Calculated properties

hexagonal hafnium metal (P6$_3$/mmc, no. 194), substitutional K (KHf); r2SCAN (remark: not checked against measurements); solution energy (against bulk K) 3.91 eV
free-standing (101)-oriented anatase TiO$_2$ film (I41/amd, 6 cation layers thick), 2×1 in-plane supercell, bare slab, 1 Al replacing Ti plus 1 F replacing O in a 39 Å² cell, dopants in the film's middle layers; r2SCAN+rVV10 (remark: not checked against measurements; the k-mesh can miss a band edge); ionisation energy (face with the higher vacuum level) 7.75 eV; ionisation energy (face with the lower vacuum level) 7.65 eV; electron affinity (face with the higher vacuum level) 5.09 eV; electron affinity (face with the lower vacuum level) 4.98 eV; theoretical band gap (counting any surface states) 2.66 eV
bare wurtzite ZnO(10-10), ordered monolayer of the phosphonic acid C6H6F9O3P (R-PO(OH)2 → RPO3H* + H*, R = 1H,1H,2H,2H-perfluorohexyl, H* on a surface anion), 2.98 molecules per nm², 1 per cell; BEEF-vdW on rev-vdW-DF2 geometries (remark: not checked against measurements); reaction energy per molecule (from the uncoated surface and the gas, negative if favourable) -3.51 eV
amorphous 1:1:2 indium-gallium-zinc oxide, Zn atom (bonded to 4 O at 1.82 to 2.08 Å), quenched, defect-free, sample ID 8; HSE06 on r2SCAN geometries (remark: such values missed their lab check; a learned potential made the glass); quadrupole coupling C_Q of ⁶⁷Zn -25.8 MHz
gaseous Ti(vinyl)4, name: tetravinyltitanium; CCSD(T)//ωB97X-D3(BJ) (remark: not checked against measurements); vertical ionization energy 9.48 eV; adiabatic ionization energy (the cation is rearranged) 5.20 eV
gas-phase oxidative addition of SiH$_2$Cl$_2$ to Ir(Me-amd)(CO) to give IrH(Me-amd)(SiHCl$_2$)(CO), Me-amd: N,N'-dimethylacetamidinate; PBE0-D3(BJ)//ωB97X-D3(BJ) (remark: the same calculation in ωB97M-V missed its lab check on transition metals' reaction enthalpies); reaction enthalpy at 298 K -273.9 kJ/mol
amorphous InGaZnO4 with 6.9 OH per nm², Ga atom (in C2H7GaNO; bonded to O and N, and to 2 O of the surface) of the adsorbed product of the step O-Ga(NMe2)2* + H2O → O-Ga(NMe2)(OH)* + HNMe2 (earlier: Ga(NMe2)3 monomer binds at O-H and loses NMe2 as HNMe2), coverage 0.86 per nm²; HSE06 ΔSCF on r2SCAN+rVV10 geometries (remark: its lab check passed, but had no case like this; one small patch, and a learned potential made the glass; the surface is metastable, as it has a lower form; the product may have lower forms); core-level Ga 2p3/2 binding-energy shift (relative to the substrate's own line) 0.72 eV
isolated Mg adatom at the A-type step (square microfacet) of Pt(111); RPBE; energy at the step's foot relative to the terrace -0.859 eV
amorphous Ga-Zn oxide (Ga:Zn = 1:1), O atom (bonded to 1 Ga and 3 Zn; 3.13 Å from the defect) at an O vacancy holding one H (charge +1; as H on metal; the missing O was bonded to 1 Ga and 3 Zn; nearest metals Zn at 1.9 Å, Zn at 1.9 Å, Ga at 2.0 Å, Zn at 2.4 Å and Zn at 3.7 Å); LAK on r2SCAN geometries (remark: such values missed their lab check; a learned potential made the glass); quadrupole coupling C_Q of ¹⁷O 1.25 MHz
Al(N(CH3)2)3 adsorbed on Al-terminated θ-CuAl2(001) precovered with 15.9 Al per nm², 1.83 nm² cell; rev-vdW-DF2 (remark: this method missed its lab check on clean surfaces; an adsorbed state may be short-lived); adsorption energy (negative if bound) -2.61 eV; change in adsorption energy from the clean surface (positive if weaker) 0.07 eV
substitutional beryllium on an titanium site in a-TiB$_2$, averaged over sites; PBEsol on r2SCAN geometries (remark: not checked against measurements; a learned potential made the glass; some hops differ from the host atom's; sites were chosen for an easy hop of the host's atom); binding energy to a neighbouring Ti vacancy (positive if they attract) 0.06 eV
reaction Ni(CH2CHCH2)(Cp)* → Ni(CH2CCH2)(Cp)* + H* on Si-terminated NiSi2(111) precovered with 15.6 Ni per nm², slab cell with a surface area of 1.15 nm²; optB88-vdW//rev-vdW-DF2 (remark: the same calculation in rev-vdW-DF2 missed its lab check on clean surfaces' barriers); activation barrier from the adsorbed reactant 1.19 eV; energy of the transition state relative to the gas-phase reactant -1.11 eV
tetragonal diplatinum silicide (I4/mmm, no. 139), tensile axis ∥ [001], all other σ$_{ij}$ = 0; PBEsol (remark: past the first instability in r2SCAN); true tensile stress (at 47.5% tensile strain) 33.8 GPa; true tensile stress (at 50% tensile strain) 33.2 GPa
polar orthorhombic (Pca21) Hf0.5Zr0.5O2 with Ga on 6.25% of the cation sites and P on 6.25% of the cation sites, stress-free, one quasi-random Hf14Zr14Ga2P2O64 cell, single domain, axis 1 the long one and 3 along the polarization as counted from fluorite; PBEsol (remark: not checked against measurements); elastic constant C11 293 GPa; elastic constant C22 313 GPa; elastic constant C33 321 GPa; elastic constant C23 128 GPa; elastic constant C13 109 GPa; elastic constant C12 114 GPa
chlorinated rutile TiO2(110), with 2.6 terminal Cl and 2.6 bridging Cl per nm², etch step *TiCl2 + *O + HF(g) + H2O(g) → *TiCl2-F + *O-H + H2O(g), where F is shared with Ti (HF splitting its H-F bond over TiCl2 and O, with H2O as the proton's relay), at a site where one Ti atom starts bonded to O at 1.83, O at 1.84, O at 1.96, O at 2.01, Cl at 2.47, Cl at 2.50 Å, 1.15 nm² cell; r2SCAN+rVV10 (remark: includes the strain of a crowded layer; sensitive to the slab's thickness; the saddle covers only a later part of the step); Bader charge of the reacting Ti atom at the transition state 2.32 e; Bader charge of the reacting F atom at the transition state -0.75 e
InP (F-43m), Fe on In's site at the P core of the 90° Shockley partial, Burgers vector 1/6⟨112⟩, line along ⟨110⟩, glide plane (111), core structure: glide set, with the double-period reconstruction, one defect per 16.7 Å of line; r2SCAN (remark: this method missed its lab check in Si); binding energy to the dislocation (positive if they attract, charge 0) 0.23 eV
hexagonal gallium mononitride, Ni replacing Ga (NiGa), q = -1, S = 2/2, without phonon–carrier scattering, orientational average; HSE06 (partly with r2SCAN force constants) + T-matrix and Boltzmann transport (remark: the same calculation in r2SCAN missed its lab check on dopants that give free carriers; the defect's scattering is probably a little low; leaves out scattering by the defect's spin or reorientation; from a small supercell, whose images affect the defect strongly); lattice thermal conductivity at 300 K (1e17 defects/cm³) 238 W/(m K); lattice thermal conductivity at 300 K (1e18 defects/cm³) 235 W/(m K); lattice thermal conductivity at 300 K (1e19 defects/cm³) 212 W/(m K); lattice thermal conductivity at 300 K (1e20 defects/cm³) 130 W/(m K); lattice thermal conductivity at 300 K (1e21 defects/cm³) 45.0 W/(m K)
amorphous 2:1:3 indium-gallium-zinc oxide, Ga atom (bonded to 4 O; 3.08 Å from the defect) at an O vacancy holding one H (charge -1; as H on metal; the missing O was bonded to 2 In and 1 Ga; nearest metals Ga at 2.0 Å, In at 2.4 Å, In at 2.4 Å, Zn at 3.1 Å and Ga at 3.1 Å); r2SCAN (remark: such values missed their lab check; a learned potential made the glass; it may ionize in a larger cell; metals trap two of the electrons, and in HSE06 such forms are almost never as stable as charge +1; includes a lasting rearrangement of the glass); quadrupole coupling C_Q of ⁷¹Ga 14.9 MHz; field-gradient asymmetry η 0.34
HfO2 (Pca21), Ti on Hf's site next to interstitial H, charge +2, spin 1/2, about C1 symmetry, nucleus: Hf with 7 O at 2.03 to 2.23 Å, 3.17 Å from the atom with the most spin; HSE06 (remark: hardly checked against measurements for such a metal; the electron may be partly the host's own; the isotropic part lacks core polarization); principal ¹⁷⁷Hf hyperfine value (smallest in size) -6.16 MHz; principal ¹⁷⁷Hf hyperfine value (middle in size) -6.48 MHz; principal ¹⁷⁷Hf hyperfine value (largest in size) -6.86 MHz
the aqueous cleavage of the Si-O bond of Si(CH2OH)(OH)2-OSiH3 (a cluster model of a low-k film or a silane's monolayer) by F⁻, 3 further explicit waters, etchant at 1 mol/L, associative path; ωB97M-V/C-PCM//B3LYP-D4 (remark: this method missed its lab check); Gibbs energy barrier at 25 °C (largest rise from the reactants or any minimum reached first) 50.4 kJ/mol; log10 of the Eyring rate per bond in s⁻¹ (25 °C, 1 mol/L of etchant) 4.0
cubic gallium monophosphide (F$\bar{4}$3m, no. 216), struck Ga lattice atom, struck atom bonded to 4 P, 27.1 eV transferred, single event, 144 atoms per cell, 0 K, initial momentum along [-1 0.15 0.55], 46° off the direction to a bonded atom, P lying 4.4 Å downrange at a lateral offset of 1.1 Å; r2SCAN molecular dynamics; potential energy over the perfect crystal's (at 654.74 fs) 13.42 eV; potential energy over the perfect crystal's (at 978.23 fs) 11.36 eV
V_Si near the Si$_4$O$_5$N$_2$/Si(001) interface, 3.4 Å into the Si from interface 1, at a site bonded to 4 Si; HSE06 (remark: one site in one model); net spin moment (charge state +2) 0.00 μB; shortest distance across the vacancy, Si-Si (charge state +2) 2.94 Å
the second intermediate in the aqueous cleavage of the B-O bond of B(OH)2-OPO(OH)2 (a cluster model of borophosphosilicate glass) by H3PO4, 3 further explicit waters, etchant at 1 mol/L, associative path; at this point: adduct; ωB97M-V/SMD//B3LYP-D4; B-O Wiberg bond order (bond to the leaving group) 0.67; intrinsic atomic orbital charge on the central B 0.89 e; intrinsic atomic orbital charge on the leaving O -0.86 e
In cluster of 5 atoms on the Si(111) surface, each top Si site bearing a single CH$_3$, putative global minimum, unreacted with the surface; PBEsol (remark: the same calculation in r2SCAN+rVV10 missed its lab check); binding energy per atom against isolated adatoms (positive if bound) 1.36 eV; energy to detach one atom as an isolated adatom 1.92 eV; binding energy per atom against free atoms (positive if bound) 1.58 eV; energy to split into adsorbed clusters of 3 and 2 atoms 2.59 eV
wurtzite AlN (P63mc), Y on Al's site next to Zn on Al's site, charge 0, spin 1/2, about Cs symmetry, nucleus: Al with 4 N at 1.85 to 1.91 Å, 3.38 Å from the atom with the most spin, mean of 2 alike; DD-PBE0 on HSE06 geometries; net spin on the atom (in its Voronoi cell) -0.002 electrons
the gas-phase protolysis Pt(OH)F5 + H2O → Pt(OH)2F4 + HF; ωB97M-V//ωB97X-D3(BJ) (remark: this method missed its lab check on transition metals' reaction enthalpies; strong spin-orbit coupling is left out); reaction enthalpy at 298 K -68.8 kJ/mol; Gibbs energy of reaction at 100 °C and 1 bar -61.5 kJ/mol; Gibbs energy of reaction at 200 °C and 1 bar -59.7 kJ/mol; Gibbs energy of reaction at 300 °C and 1 bar -58.0 kJ/mol; Gibbs energy of reaction at 400 °C and 1 bar -56.3 kJ/mol
amorphous SiO$_2$ surface with an OH density of 4.1 nm⁻², etch step (*O)2SiF2 + HF(g) + NH3(g) → (*O)SiF3 + *OH + NH3(g) (HF breaking the Si-O back bond, with NH3 as the proton's relay; once the site has reacted with 1 HF), Si site, starting bonds (Å): F 1.57, F 1.57, O 1.61, O 1.61, cell 1.45 nm²; rev-vdW-DF2//r2SCAN+rVV10 (remark: not checked against measurements; a proton is already shared or passed in the adsorbed state; one patch of a glass that a learned potential made; one site of one small amorphous model; the surface is metastable, as it has a lower form); co-adsorption energy of both molecules before reaction (negative if bound) -1.61 eV
hydroxyl-terminated beta-Ga$_2$O$_3$ (010) surface carrying 5.8 OH/nm² at terminal sites and 5.8 OH/nm² at bridging sites, surface O atom (bonded to 2 Ga, and to Al of the adsorbate; 1.8 Å below the adsorbate-free surface's top heavy atom) beside the adsorbed product of the step O-H* + AlCl3 → O-AlCl2* + HCl, at a coverage of 0.73/nm²; r2SCAN on r2SCAN+rVV10 geometries (remark: the product may have lower forms); Bader charge of O (ground state) -1.40 e; Bader charge of O (with the core hole, counting its charge) -0.82 e
aqueous conversion of [Zr(C6H10NO4)(OH)(H2O)2] (capped octahedral, singlet, ligand bound by 2 alcohol O, 1 amine N and 1 carboxyl O) to [Zr(C6H11NO4)(OH)2(H2O)] (pentagonal bipyramidal, singlet, ligand bound by 1 alcohol O, 1 alcohol OH, 1 amine N and 1 carboxyl O, protonated at coordinated alcohol O), balanced by liquid water; ligand, in any protonation state: bicinate; r2SCAN-D4/SMD//B3LYP-D4 with no outer waters (remark: not checked against measurements); standard Gibbs energy change at 25 °C 0.7 kJ/mol
gaseous Ru(CO)(tBu-dad), name: carbonyl(1,4-di-tert-butyl-1,4-diazabutadiene)ruthenium; binary-encounter-Bethe (BEB) theory on G0W0 levels//ωB97X-D3(BJ) (remark: not checked against measurements; a ground state's spin is unsure); peak total electron-impact ionization cross section 44.4 Å²; electron energy at the peak of the ionization cross section 73 eV
monoclinic ZrO2 (P21/c), interstitial N, net spin 1 μB at charge -2 and 0 μB at charge -3; DD-r2SCAN (remark: one charge is never the lowest (negative U); such values missed their lab check); vertical emission energy if radiative (electron capture at charge -2) 0.91 eV; vertical photoionization energy (electron release from charge -3) 4.47 eV
a shorted capacitor of polar (Pca21) Hf0.5Zr0.5O2 (111) between Pt(111) electrodes, 6 cation planes thick, ordered alloy, fcc Pt strained to fit the film, abrupt single-domain model, polarization counted from cubic fluorite, with 1/2 O added for each outermost cation at its top interface, at the bottom electrode; RPBE on r2SCAN+rVV10 geometries (remark: the same calculation in r2SCAN+rVV10 missed its lab check; an electrode reconstructed; includes any change in the interface's bonding); change in the electron barrier on polarization switching (pointing away from the electrode minus toward it) 0.20 eV